Simulation summary

BBrF4Sr [Pmn2_1, No. 31] was studied in r2SCAN, where its electron effective mass equals 0.54 m_0.
S2SeTl6 [P31m, No. 157] was studied in r2SCAN+rVV10, where its electron effective mass equals 0.51 m_0.
Br6Cs2KTl [Fm-3m, No. 225] was studied in r2SCAN+rVV10, where its electron effective mass equals 0.46 m_0.
Within r2SCAN+rVV10, Cl8CuH2Pu [P-1, No. 2] is found to have an electron effective mass of 7.80 m_0.
CaNiMnO(PO4)2 [Pnma] was studied in r2SCAN+U, where its electron effective mass equals 0.95 m_0.
Within r2SCAN, Ba6N6OW2 [R-3, No. 148] is found to have an electron effective mass of 1.80 m_0.
Within r2SCAN+rVV10, Pb2ZnO2Cl2 [C2/m] is found to have an electron effective mass of 0.48 m_0.
Within r2SCAN+rVV10, C3H5N3O2 [Pna2_1, No. 33] is found to have an electron effective mass of 6.40 m_0.
Eu2O6TaY [P2_1/c, No. 14] was studied in r2SCAN, where its electron effective mass equals 1.20 m_0.
CdMgMnTe3 [P3m1, No. 156] was studied in r2SCAN+rVV10, where its electron effective mass equals 1.50 m_0.
KHg2F8 [C2/m] was studied in r2SCAN+rVV10, where its electron effective mass equals 21.00 m_0.
AgCs2F12Sc3 [R-3m, No. 166] was studied in r2SCAN, where its electron effective mass equals 0.74 m_0.